Q: What does PET-OMat-S (machine-learned potential) give for LaAl4 (I4/mmm)?
A: The lowest ω_opt(Γ) (< 0 if imaginary) is 101.9 cm^-1.

Task: estimate the r²SCAN result for In2GaAs3 (Imm2) (under +6.75% shear between [001] and [100]).
Answer: lowest ω_opt(Γ) (< 0 if imaginary) 55.06 cm^-1

Task: estimate the MACE-MPA-0 (machine-learned potential) result for TiO2 (P42/mnm) (on the lattice of SnO2).
Answer: lowest ω_opt(Γ) (< 0 if imaginary) -325.2 cm^-1

Q: What does PET-OMat-S (machine-learned potential) give for kotulskite (palladium monotelluride)?
A: The lowest ω_opt(Γ) (< 0 if imaginary) is 68.02 cm^-1.

Task: estimate the PET-OMAD-S (machine-learned potential) result for ZrNbSiGe (Pmmm).
Answer: lowest ω_opt(Γ) (< 0 if imaginary) -52.32 cm^-1

Task: estimate the optB88-vdW result for InBSb2 (R3m).
Answer: lowest ω_opt(Γ) (< 0 if imaginary) 38.38 cm^-1

Task: estimate the r²SCAN result for NiCuAl2 (P4/mmm) ([001] axis strained uniaxially by +1%).
Answer: lowest ω_opt(Γ) (< 0 if imaginary) 155.3 cm^-1

Q: What does GGA-PBE give for HfSnO4 (Cmmm) (+2% isotropic strain within the (001) plane)?
A: The lowest ω_opt(Γ) (< 0 if imaginary) is 118.1 cm^-1 and the relative permittivity εr (electronic contribution, averaged over directions) is 4.566.

Task: estimate the GGA-PBE result for GeSi2O6 (C222).
Answer: lowest ω_opt(Γ) (< 0 if imaginary) -78.18 cm^-1

Task: estimate the SevenNet-l3i5 (machine-learned potential) result for Ge3CO8 (Cmmm) (remark: doubtful: it relaxed to a cell whose proportions differ from the given one's by over 8%).
Answer: lowest ω_opt(Γ) (< 0 if imaginary) -401.2 cm^-1

Q: What does vdW-DF2 give for hafnium diselenide (HfSe2) (P-3m1) (at the lattice parameters of HfS2)?
A: The lowest ω_opt(Γ) (< 0 if imaginary) is 87.23 cm^-1.

Q: What does rev-vdW-DF2 give for SnBeS2 (P4mm)?
A: The lowest ω_opt(Γ) (< 0 if imaginary) is -164.3 cm^-1.

Task: estimate the r²SCAN result for ordered Mg0.5Zn0.5O (R3m) (+2.4% isotropic strain within the (0001) plane).
Answer: lowest ω_opt(Γ) (< 0 if imaginary) 128.5 cm^-1, relative permittivity εr (electronic contribution, averaged over directions) 3.532, long-wavelength index of refraction (isotropic average) 1.879 and birefringence (ne − no) -0.048

Q: What does SevenNet-l3i5 (machine-learned potential) give for LiLaRu2O6 (P4/mmm)?
A: The lowest ω_opt(Γ) (< 0 if imaginary) is -261.5 cm^-1.

Task: estimate the PET-OMAD-S (machine-learned potential) result for LiW2O6 (Fm-3m).
Answer: lowest ω_opt(Γ) (< 0 if imaginary) -167.3 cm^-1

Task: estimate the PBE+D3(BJ) result for antimony(III) telluride (Sb2Te3) (R-3m).
Answer: lowest ω_opt(Γ) (< 0 if imaginary) 51.69 cm^-1

Task: estimate the GGA-PBEsol result for CuSn (P63/mmc) (on the lattice of AuSn).
Answer: lowest ω_opt(Γ) (< 0 if imaginary) 60.43 cm^-1

Q: What does MACE-MPA-0 (machine-learned potential) give for PdPtGe2 (Pmc21)?
A: The lowest ω_opt(Γ) (< 0 if imaginary) is 54.16 cm^-1.

Q: What does LDA give for cesium sodium yttrium fluoride (Cs2NaYF6) (Fm-3m)?
A: The lowest ω_opt(Γ) (< 0 if imaginary) is 74.31 cm^-1, the relative permittivity εr (electronic contribution, averaged over directions) is 2.436, the long-wavelength index of refraction (isotropic average) is 1.561 and the birefringence (ne − no) is 0.000.

Task: estimate the r²SCAN result for MgYGaSnN4 (Pm).
Answer: lowest ω_opt(Γ) (< 0 if imaginary) 102.4 cm^-1

Q: What does SevenNet-0 (machine-learned potential) give for TiNiSi (P-62m)?
A: The lowest ω_opt(Γ) (< 0 if imaginary) is 129.0 cm^-1.

Q: What does PET-OMAD-S (machine-learned potential) give for Na2O (Pn-3m)?
A: The lowest ω_opt(Γ) (< 0 if imaginary) is 13.73 cm^-1.

Q: What does non-SCC DFTB (tight binding) give for 3C-silicon carbide (-3% biaxial strain parallel to (001), zero out-of-plane strain)?
A: The lowest ω_opt(Γ) (< 0 if imaginary) is 953.3 cm^-1.

Task: estimate the GGA-PBEsol result for dhcp Al (P63/mmc) (+3% biaxial strain in the (0001) plane).
Answer: lowest ω_opt(Γ) (< 0 if imaginary) 93.28 cm^-1